{"compound": "m-HfO₂", "system": "Ba substitutional on Hf", "method": "HSE", "remark": "a further charge may be stable", "lowest value of q among the stable charge states [e]": -2}
{"compound": "a-InGaZnO₄ terminated by OH at an areal density of 6.9 nm⁻²", "system": "band of the bend of OH bonded to two Zn (the higher in wavenumber of 2 such; one mode per cell) at the reacting site after the step O-H* + SiH3(NiPr2) → O-SiH3* + HNiPr2, A_cell = 1.2 nm²", "method": "GGA-PBEsol", "remark": "not checked against measurements; one small patch, and a learned potential made the glass; the product may have lower forms", "infrared band strength per cell for out-of-plane polarisation [km/mol]": 0.0}
{"compound": "a single Cl adatom on Ta(100)", "method": "transition-state theory on PBEsol with r2SCAN+rVV10's prefactor", "remark": "the same calculation in r2SCAN+rVV10 missed its lab check on barriers", "adatom hop rate per path along the easy diffusion direction at 25 °C [s⁻¹]": 3.4e+08, "adatom hop rate per path along the easy diffusion direction at 100 °C [s⁻¹]": 2.4e+09, "adatom hop rate per path along the easy diffusion direction at 250 °C [s⁻¹]": 2.2e+10, "adatom hop rate per path along the easy diffusion direction at 400 °C [s⁻¹]": 7.3e+10}
{"compound": "Hf₀.₅Zr₀.₅O₂ (monoclinic, P21/c) with anion-site fractions of 3.12% N and 3.12% F", "system": "σ = 0, single SQS configuration, Hf₁₆Zr₁₆O₆₀N₂F₂", "method": "r2SCAN+rVV10", "remark": "not checked against measurements", "shortest lattice parameter of the pseudocubic cell [angstrom]": 5.129, "second-longest pseudocubic lattice parameter [angstrom]": 5.199, "longest pseudocubic lattice constant [angstrom]": 5.297}
{"compound": "wurtzite AlN", "space_group": "P63mc", "system": "Hf on Al's site next to a vacancy of Al, charge -1, spin 1/2, about C1 symmetry, nucleus: Al with 4 N at 1.87 to 1.89 Å, 1.87 Å from the atom with the most spin", "method": "r2SCAN on HSE06 geometries", "remark": "the sign means little, as η is near 1", "aluminum-27 nuclear quadrupole coupling eQV_zz/h [MHz]": 3.08}
{"compound": "the reaction SiH3N(CH3)2* → SiH2N(CH3)2* + H* on Si-terminated C54-TiSi2(111) precovered with 4.4 CH3CH(CH3)O per nm²", "system": "1.36 nm² cell", "method": "rev-vdW-DF2", "remark": "this method missed its lab check on clean surfaces' barriers; the layer has a lower arrangement that the search missed; the surface itself rearranges; counts from the reactant's rearranged layer; the top may be too high, as its layer is in a higher form than the reactant's; the search may have missed a lower arrangement of the layer", "E_a,app (from the gas-phase reactant) [eV]": 1.38}
{"compound": "TiSi", "space_group": "Pnma, no. 62", "system": "mode I cleavage on (001), FeB-type, b < c < a, cut at an interlayer spacing of 1.28 Å, symmetric Ti termination", "method": "r²SCAN", "tensile stress across the cleavage plane when rigidly opened by 1.05 Å [GPa]": 22.2, "tensile stress across the cleavage plane when rigidly opened by 1.4 Å [GPa]": 13.7, "tensile stress across the cleavage plane when rigidly opened by 1.9 Å [GPa]": 7.07, "tensile stress across the cleavage plane when rigidly opened by 2.6 Å [GPa]": 2.96, "tensile stress across the cleavage plane when rigidly opened by 3.6 Å [GPa]": 0.71}
{"compound": "a-InZnO (In:Zn = 1:5)", "system": "In atom (with a share of the trapped electrons; neighbours O at 2.15, 2.25 and 2.48 Å; nearest metal Zn at 2.71 Å; 2.31 Å from the defect) at an O vacancy holding one H (charge -1; as H on metal; the missing O was bonded to 2 In and 2 Zn; nearest metals Zn at 1.8 Å, Zn at 2.0 Å, In at 2.3 Å, In at 2.7 Å and Zn at 3.4 Å)", "method": "HSE06 ΔSCF on r2SCAN geometries", "remark": "not checked against measurements; a learned potential made the glass; it may ionize in a larger cell; metals trap two of the electrons, and in HSE06 such forms are almost never as stable as charge +1; without the cell's charged background, about 0.2 eV higher per unit of positive charge", "XPS chemical shift ΔE_b of the In 3d level relative to its mean in the defect-free film [eV]": -0.84}
{"compound": "beta-Si3N4", "space_group": "P63/m", "system": "Al on Si's site, neutral, 1 unpaired electron, 1e20 defects/cm³, averaged over directions", "method": "r2SCAN + T-matrix and Boltzmann transport", "remark": "this method missed its lab check; leaves out scattering by the defect's spin or reorientation; this method makes the pure crystal's conductivity far too high; sensitive to a small gap between the defect's levels", "lattice thermal conductivity at 300 K with a boundary scattering length of 20 nm [W/(m·K)]": 19.6, "lattice thermal conductivity at 300 K with a boundary scattering length of 100 nm [W/(m·K)]": 42.0, "lattice thermal conductivity at 300 K with a boundary scattering length of 1000 nm [W/(m·K)]": 81.0}
{"compound": "m-HfO₂(-111) fluorinated to 18.3 F per nm²", "system": "reaction HfH3* + F* → Hf vacancy + HfH3F(g) at a top Hf atom (originally bonded to 6 F; already out on the surface, 6.3 Å from its lattice site), rebuilt surface, 1.31 nm² simulation cell", "method": "ωB97M-V//r2SCAN+rVV10", "remark": "not checked against measurements; includes a rearrangement of the surface; the surface has many rebuilt forms, and lower ones may exist; the surface is metastable, as it has a lower form", "ΔE_des of the etch product [eV]": 3.20}
{"compound": "cubic CdTe", "system": "pair made of a Cd-site vacancy and a Na substitutional on Cd, lowest formation energy configuration for each q", "method": "HSE", "remark": "the pair may not be bound; not checked against measurements", "formation energy change ΔE_form at the VBM for defect charge -3 and a -1.5% hydrostatic change in cell volume [meV]": -84, "formation energy change ΔE_form at the VBM for defect charge -3 and a +1.5% hydrostatic change in cell volume [meV]": 58, "change in defect formation energy at -2% biaxial strain in the (001) plane, most favorable orientation, charge state -3, Fermi level at the VBM [meV]": -268, "change in defect formation energy at +2% biaxial strain in the (001) plane, most favorable orientation, charge state -3, Fermi level at the VBM [meV]": -246, "E_form(ε = -1%) − E_form(ε = 0), uniaxial σ ∥ [110], q = -3, E_F = E_V, lowest-energy orientation [meV]": -141, "E_form(ε = +1%) − E_form(ε = 0), uniaxial σ ∥ [110], q = -3, E_F = E_V, lowest-energy orientation [meV]": -61}
{"compound": "Ge(111), with one F on each top Ge atom", "system": "etch step (*Ge)2GeF2 + Cl2(g) → (*Ge)GeClF2 + *GeCl (Cl2 breaking the Ge-Ge back bond; once the site has reacted with 1 F2), 1.25 nm² cell", "method": "r2SCAN+rVV10", "remark": "not checked against measurements; an adsorbed atom starts beneath the surface; other bonds change too", "ΔE from the separated reactants to the product [eV]": -1.70}
{"compound": "gas-phase reaction between RhH(CO)₄ and atomic Br yielding Rh(CO)₄ and HBr by abstraction", "method": "ωB97X-D3(BJ)", "298 K reaction entropy at 1 bar [J/(mol K)]": 29.5, "reaction zero-point energy change ΔE_ZPE [kJ mol⁻¹]": -8.0}
{"compound": "polar tetragonal (P4mm) BaTiO₃(001) slab between the (001) faces of two short-circuited platinum electrodes", "system": "17 cation planes thick, ending in TiO2, fcc Pt strained to fit the film, abrupt single-domain model, with Sn in place of all the outermost cations at its top interface, polarized toward the top interface, reached by spontaneous reversal from the opposite polarity", "method": "r2SCAN+rVV10", "remark": "not checked against measurements; carriers spilled into the film in r2SCAN+rVV10, so barriers and fields reflect a pinned band edge, not the interface in the reference capacitor", "shift of the top interface's electron barrier from the stoichiometric interface's (with the stoichiometric capacitor polarized the opposite way) [eV]": 1.27}
{"compound": "SiO₂(101) (α-cristobalite, 4.9 single silanols/nm²)", "system": "band of the O-H stretch of OH bonded to Hf (the lower in wavenumber of 2 such; one mode per cell) at the reacting site after the step Hf-O-H* + SiMe3(NMe2) → Hf-O-SiMe3* + HNMe2 (earlier: HfCl4 binds at O-H and loses Cl as HCl, then H2O replaces the grafted group's Cl with OH, releasing HCl (three times)), A_cell = 1.6 nm²", "method": "rev-vdW-DF2", "remark": "another conformer than in r2SCAN+rVV10; the product may have lower forms", "average bond length for the stretching mode [angstrom]": 0.972}
{"compound": "V_N carrying 2 extra F atoms near the HfO₂/GaN(0001) heterointerface", "system": "d = 1.5 Å into GaN, interface 1: Ga-polar GaN(0001)/HfO₂", "method": "HSE", "remark": "one site in one model; the defect moves or rebonds away from this site; includes a wider rearrangement of the stack; not checked against measurements", "ΔE(passivation) with F₂ molecules as the source or sink of atoms, for ε_F at midgap in GaN (negative values exothermic) [eV]": -6.76, "passivation reaction energy (negative if exothermic) from 2 HF, releasing H2 (Fermi level at mid-gap of GaN) [eV]": -0.95}
{"compound": "a-InGaO (In:Ga = 1:2)", "system": "Ga atom (bonded to 4 O; 3.23 Å from the defect) at an O vacancy holding one H (charge +1; as H on metal; the missing O was bonded to 2 In and 2 Ga; nearest metals Ga at 1.9 Å, In at 2.1 Å, In at 2.3 Å, Ga at 2.5 Å and Ga at 3.7 Å)", "method": "r²SCAN", "remark": "such values missed their lab check; a learned potential made the glass; the structure isn't a minimum in HSE06", "nuclear quadrupole coupling constant C_Q of ⁷¹Ga [MHz]": 13.2, "electric field gradient asymmetry parameter": 0.69}
{"compound": "gas-phase dissociative ionization e⁻ + Te(NEt2)(OH) → Te(OH) + NEt2⁺ (rearranged) + 2 e⁻", "method": "CCSD(T)//ωB97X-D3(BJ)", "remark": "not checked against measurements", "reaction threshold energy from thermochemistry at 0 K [eV]": 7.16}
{"compound": "amorphous In-Ga oxide (In:Ga = 3:1)", "system": "In atom (with a share of the trapped electrons; neighbours O at 2.18, 2.24, 2.29 and 2.33 Å; nearest metal In at 3.00 Å; 2.67 Å from the defect) at an O vacancy holding one H (charge -1; as H on metal; the missing O was bonded to 3 In and 1 Ga; nearest metals In at 2.1 Å, In at 2.2 Å, Ga at 2.5 Å, In at 2.7 Å and In at 3.6 Å)", "method": "r²SCAN", "remark": "such values missed their lab check, which had only other elements; a learned potential made the glass; it may ionize in a larger cell; metals trap two of the electrons, and in HSE06 such forms are almost never as stable as charge +1; the sign means little, as η is near 1", "indium-115 quadrupolar coupling C_Q [MHz]": -147, "electric field gradient asymmetry parameter": 0.97}
{"compound": "bare Ir(111) substrate", "system": "ordered monolayer of the alkyne C12H5F17 (R-C≡CH → RCC* + ½ H2, R = 1H,1H,2H,2H-perfluorodecyl)", "method": "rev-vdW-DF2", "remark": "this kind of calculation missed its lab check", "grafting density σ with minimum energy per molecule (σ = 2.24, 2.62 or 3.14) [molecules/nm²]": 2.62}
{"compound": "Al(CH₃)₃* → Al(CH₃)₂* + CH₃* on the (110) face of NiAl, Al/Ni-terminated, with 3.7 Cp nm⁻² preadsorbed", "system": "lateral cell area: 1.64 nm²", "method": "harmonic transition-state theory on optB88-vdW//rev-vdW-DF2", "remark": "the same calculation in rev-vdW-DF2 missed its lab check on clean surfaces' barriers; an adsorbed state may be short-lived; the barrier may be too high, as the path starts above the reactants' lowest state; the saddle has no imaginary mode on a rigid slab; the saddle is mainly another motion than the bond's breaking", "log10 of the reverse rate coefficient in s⁻¹ per surface site at 300 °C, for unit coverages of the reacting species": 3.6}
{"compound": "bare W(110) substrate", "system": "ordered monolayer of the phosphonic acid C18H39O3P (R-PO(OH)2 → RPO3H* + ½ H2, R = octadecyl), molecular coverage 3.54 nm⁻², 1 per periodic cell", "method": "rev-vdW-DF2", "remark": "not checked against measurements", "reaction energy per molecule relative to the uncoated surface and gas-phase molecules (negative = favorable) [eV]": -4.11, "monolayer formation energy per unit area from the uncoated surface and the gas (negative if favourable) [eV/nm²]": -14.5, "substrate work function before coating [eV]": 5.08}
{"compound": "the reaction Al(CH3)3* → Al(CH3)2* + CH3* on Al-terminated Al3Ta(110) precovered with 17.2 Al per nm²", "system": "1.4 nm² cell", "method": "optB88-vdW//rev-vdW-DF2", "remark": "the same calculation in rev-vdW-DF2 missed its lab check on clean surfaces' barriers; the surface itself rearranges; the clean surface was searched harder than the layer; it binds differently on the clean surface; the clean surface's value is doubtful", "transition-state energy relative to that on the clean surface, both referenced to the gas phase [eV]": 0.20}
{"compound": "zinc-blende BN", "system": "B-site vacancy, μ_tot(q = -2) = 1 μB, μ_tot(q = -3) = 0 μB", "method": "r²SCAN", "remark": "such values missed their lab check", "reorganisation energy λ for q = -2, starting at the q = -3 equilibrium geometry [eV]": 0.34, "Huang–Rhys factor in charge state -2, starting from the geometry of charge state -3": 2.8, "effective phonon energy at charge -2, -2/-3 configuration coordinate [meV]": 99, "reorganisation energy λ for q = -3, starting at the q = -2 equilibrium geometry [eV]": 0.49, "Huang–Rhys factor in charge state -3, starting from the geometry of charge state -2": 3.8, "effective phonon energy at charge -3, -2/-3 configuration coordinate [meV]": 119}
{"compound": "the third transition state in the aqueous cleavage of the In-P bond of In(OH)2(H2O)-PH2 (a cluster model of InP) by acetic acid", "system": "3 further explicit waters, etchant at 1 mol/L, a path on which the metal first binds the new group; at this point: H transfer", "method": "ωB97M-V/SMD//B3LYP-D4", "In(central)–P(leaving) Wiberg index": 0.67, "IAO-derived charge of the indium center [e]": 1.37, "IAO atomic charge on the departing P atom [e]": -0.09}
{"compound": "hydroxyl-covered anatase TiO₂(001) with a terminal OH density of 4.7 × 10¹⁴ cm⁻²", "system": "surface Ti atom (bonded to 6 O; 1.6 Å below the adsorbate-free surface's top heavy atom) beside reacted MeSO3H (split into CH3O3S (on Ti) and H (on O)), adsorbed at a surface density of 0.78 × 10¹⁴ per cm²", "method": "r2SCAN ΔSCF on r2SCAN+rVV10 geometries", "remark": "its lab check passed, but had no case like this; the real surface's full reconstruction is left out; other products may be lower; less sure for a transition metal in a compound", "Ti 2p3/2 binding energy shift relative to the substrate peak [eV]": -0.15, "initial-state component of the Ti 2p3/2 binding energy shift with respect to the substrate line [eV]": -0.46, "ΔBE_final(Ti 2p3/2) vs. substrate peak [eV]": 0.31}
{"compound": "AuAl₂", "space_group": "Fm-3m, no. 225", "system": "vacancy-mediated Al self-diffusion, self-diffusion, μ limits set by elemental reference phases or by vacancy formation energy reaching zero, no competing compounds included", "method": "PBEsol on r2SCAN geometries", "remark": "the same calculation in r2SCAN missed its lab check; diffusion in real samples may be far faster", "activation energy for diffusion including vacancy formation in the gold-rich limit [eV]": 2.19, "activation energy for diffusion including vacancy formation in the aluminum-rich limit [eV]": 2.87}
{"compound": "a-InZnO (In:Zn = 2:1)", "system": "O atom (bonded to 2 In and 2 Zn; 3.75 Å from the defect) at interstitial H (charge -1; as a hydroxyl; nearest metals Zn at 2.2 Å, In at 2.3 Å, In at 2.4 Å, In at 2.6 Å and Zn at 2.7 Å)", "method": "r²SCAN", "remark": "such values missed their lab check; a learned potential made the glass; it may ionize in a larger cell; metals trap two of the electrons, and in HSE06 such forms are almost never as stable as charge +1; includes a lasting rearrangement of the glass", "electric quadrupole coupling constant C_Q of the O-17 nucleus [MHz]": 6.01, "electric field gradient asymmetry parameter": 0.54}
{"compound": "P-4m2 GaAlAs₂ with 6.8×10²⁰ Mg atoms/cm³ occupying 6.25% of the Ga positions", "system": "non-SOC calculation, ordered alloy host at its undoped r2SCAN lattice constants, periodic neutral impurity array", "method": "TASK on r2SCAN geometries", "remark": "not checked against measurements", "E_VBM − E_F (pristine host, rigid bands, equal hole concentration) [eV]": 0.192, "density of states at the Fermi energy for a rigid-band model of the pristine host with equal hole density [per eV per cm³]": 5.7e+21}
{"compound": "zinc-blende Si₀.₅Ge₀.₅", "space_group": "F-43m, no. 216", "system": "Ni substitutional on Si, an ordered alloy, charge +1, spin 1/2, about C3v symmetry, nucleus: Ge with 4 Si at 2.40 Å, 6.04 Å from the atom with the most spin, mean of 3 alike", "method": "DD-PBE0 on HSE06 geometries", "remark": "sensitive to the k-mesh", "Voronoi atomic spin population ρ [electrons]": 0.023}
{"compound": "MgO(111) (hydroxylated, initial bridging OH: 13.1 nm⁻², OH replaced by Br: 3.3 nm⁻²)", "system": "A = 0.92 nm² per surface cell", "method": "r2SCAN+rVV10", "highest occupied energy level in the top half of the slab with respect to vacuum [eV]": -6.37}
{"compound": "interstitial H near the interface of Hf0.5Zr0.5O2/SiO2 on Si(001)", "system": "2.1 Å into the amorphous SiO2 from interface 2, the first interface of SiO2 with Hf0.5Zr0.5O2, bonded to 1 O at charge +1, bonded to 1 Hf at charge -1, Fermi level at the VBM of Si, against H2 molecules", "method": "HISS", "remark": "one site in one model; not checked against measurements", "ΔE_f, charge state -1 [eV]": 0.81}